Calculated properties

NbCoSi (space group Pnma), r2SCAN structure, axes b < a < c / r2SCAN + SOC + Boltzmann transport with a constant mean free path (remark: not checked against measurements) / transverse ordinary magnetoresistance Δρ/ρ_0 (three-axis mean, B × mean free path = 100 T·nm) 2.5 % / transverse ordinary magnetoresistance Δρ/ρ_0 (three-axis mean, B × mean free path = 1000 T·nm) 79 % / longitudinal orbital magnetoresistance Δρ/ρ at Bℓ = 100 T nm, averaged over three axes 0.86 % / longitudinal orbital magnetoresistance Δρ/ρ at Bℓ = 1000 T nm, averaged over three axes 18 %
V_O near the interfaces of a HfO2/SiO2 bilayer on Si(110), 1.9 Å into the amorphous SiO2 from interface 1, the upper (110) face of Si against SiO2, total charge 0, reaction: Si-Si + H2 → Si-H + H-Si / HISS + transition-state theory with a kT/h prefactor (remark: one path at one site in one model; not checked against measurements) / log10(k_forward [s⁻¹]), ZPE included, at 125 °C -9.9 / log10(k_forward [s⁻¹]), ZPE included, at 400 °C -0.3 / base-10 logarithm of the reverse rate constant (s⁻¹) including zero-point energy at 125 °C -16.0 / base-10 logarithm of the reverse rate constant (s⁻¹) including zero-point energy at 400 °C -4.0